Calculated properties

Na₇Ag₅Sb₄O₁₆ (space group P2, #3); PBEsol; formation energy: -1.27 eV/atom
MnFeAu₄Pd₃ (space group P1̄, #2), P1̄ ordering, 67% unlike pairs; PET-OMat-S (machine-learned potential); formation energy: -0.13 eV/atom
BaBiPO₆ (space group P312, #149); revTPSS (remark: doubtful: it includes the strain energy of another functional's geometry); formation energy: -1.79 eV/atom
Cu₂In₂O₂SSe (space group P4mm, #99); r2SCAN+D4 (remark: doubtful: it includes the strain energy of another functional's geometry); formation energy: -0.84 eV/atom
TiAu₂Ag₆ (space group C2/m, #12); MACE-MPA-0 (machine-learned potential); formation energy: -0.05 eV/atom
Au2CuIn4 (space group R-3m); r2SCAN+rVV10; formation energy: -0.20 eV/atom
IrGa₂ (space group Fm3̄m, #225); r2SCAN; formation energy: -0.43 eV/atom
CsAu₂Br₃ (space group Cmcm, #63); SevenNet-0 (machine-learned potential) (remark: doubtful: it relaxed to a cell whose proportions differ from the given one's by over 8%); formation energy: -0.71 eV/atom
Ag₃AuCd₂Ge₂S₄Se₄ (space group C2, #5); HSE06; formation energy: -0.38 eV/atom
GeBiTe₃ (space group P3̄1m, #162); r2SCAN+D3(BJ); formation energy: -0.19 eV/atom
As₂S₂Se (space group Immm, #71); r2SCAN; formation energy: 0.03 eV/atom
Hf₃AlP (space group Cmcm, #63); HSE06; formation energy: -0.73 eV/atom
Ti₃Pt (space group Cmcm, #63); PET-OMat-S (machine-learned potential); formation energy: -0.47 eV/atom
MnSe (space group Cmcm); r2SCAN (remark: not the ground state); formation energy: -0.86 eV/atom [observed: MnSe (Fm-3m): formation enthalpy = -154.9 kJ/mol]
K3AlF6 (space group Fm-3m), started as Immm; PBEsol+D3(BJ); formation energy: -3.34 eV/atom [observed: K3AlF6 (I41/a): formation enthalpy = -3358.1 kJ/mol, or -3.4804 eV/atom]
PtCu₆ (space group R3̄, #148); PET-OMat-S (machine-learned potential); formation energy: -0.08 eV/atom
BaAu₂Bi₂ (space group P2₁/m, #11); PET-OMat-S (machine-learned potential); formation energy: -0.52 eV/atom
Ag₂CuSiS₂Se₂ (space group C2, #5); PBEsol; formation energy: -0.27 eV/atom
Mn₃Si (space group Pm3̄m, #221); TM; formation energy: -0.34 eV/atom [observed: Mn3Si (Fm-3m): formation enthalpy = -25.6 kcal/mol (298 K)]
Sc₆Al₂O (space group Fm3̄m, #225); LDA; formation energy: -1.04 eV/atom
CaSnS₂ (space group Imma, #74); mBEEF (remark: doubtful: it includes the strain energy of another functional's geometry); formation energy: -1.34 eV/atom
CaAlCl₆ (space group Fm3̄m, #225); r2SCAN; formation energy: -1.68 eV/atom
Nb₃Si₅C₈ (space group P3m1, #156); SevenNet-l3i5 (machine-learned potential); formation energy: -0.02 eV/atom
C₂H₁₀N₂S₅ (space group P2₁2₁2, #18); LAK (remark: doubtful: it includes the strain energy of another functional's geometry); formation energy: -0.22 eV/atom
MoCoGaC (space group P3̄m1, #164); RPA@r2SCAN; formation energy: -0.04 eV/atom
Ga₆AsP₅ (space group R3, #146); r2SCAN; formation energy: -0.50 eV/atom
Pb₂CdSnS₄ (space group R3̄m, #166); r2SCAN; formation energy: -0.62 eV/atom
Sr₅CaO₆ (space group C2/m, #12); r2SCAN+D4 (remark: doubtful: it includes the strain energy of another functional's geometry); formation energy: -3.07 eV/atom
Pb₃SeTe₂ (space group I4/mmm, #139); WC; formation energy: -0.40 eV/atom
Li₃NbO₄ (space group I4̄2m, #121); PBEsol; formation energy: -2.43 eV/atom
Ca₂AuO₂Cl (space group R3̄m, #166); r2SCAN; formation energy: -2.36 eV/atom
CrMoF₆ (space group R3̄, #148); r2SCAN; formation energy: -2.83 eV/atom